Simulation summary

## Na2HgSiTe4 in I-4
r2SCAN+rVV10 results
density: 4.75 g/cm³
energy above competing phases: 55 meV/atom
cohesive energy: 2.72 eV/atom

## SnGeTe₂ in #6, point defect Sb_Te
a hydrogen-like model (on r2SCAN+rVV10's band mass) results
remark: a hydrogen-like estimate
defect's acceptor level, above the valence-band top: 0.00 eV
defect's deepest level, from the nearer band edge: 0.00 eV

## CaLaCoNbO6 in Pc
r2SCAN results
density: 5.75 g/cm³
energy above competing phases: 12 meV/atom
cohesive energy: 6.36 eV/atom

## Al4Sb3As in P-43m, Ge on Sb's site
the study of a defect (r2SCAN+rVV10, against HSE06's band edges) results
defect's formation energy in mid-gap, under the growth that favours it: 0.20 eV